DFT results

Ca6GaSb2 (P-62m), 121Sb nuclear gamma resonance (NGR) spectrum by r2SCAN+rVV10 => Sb isomer shift relative to InSb 1.46 mm/s, e²qQ for Sb -1.52 mm/s, main component Vzz of the EFG tensor at Sb 3.46 ×10²¹ V/m², EFG asymmetry parameter η at the Sb site 0.00
CaIn7 (Fm-3m) by DFT (r2SCAN) => shear modulus G 12.9 GPa, Young's modulus 35.0 GPa, Poisson coefficient 0.36, theoretical density 6.70 g/cc, bulk modulus B 41.9 GPa, A^U 0.05
Ba2Mg16Ag (R3m) by DFT (r2SCAN) => unscreened plasma frequency 3.33 eV, RMS Fermi velocity 4.69 ×10⁵ m/s, λ × ρ0 22.5 ×10⁻¹⁶ Ω m², lowest Drude plasma frequency 2.93 eV, highest plasma frequency ωp in any direction 4.02 eV, ρ0λ along the best axis 16.3 ×10⁻¹⁶ Ω m²
Cs2K2BeAs2 (R-3m) by r2SCAN+rVV10 shifted to the HSE06 gap => theoretical energy difference ΔE (absorption onset minus band gap) 0.66 eV, direct absorption onset at α = 10 μm⁻¹ 2.67 eV, α at 589 nm (direct transitions only) 0.14 per μm, ideal PCE at 0.5 μm absorber thickness (direct transitions only) 11.6 %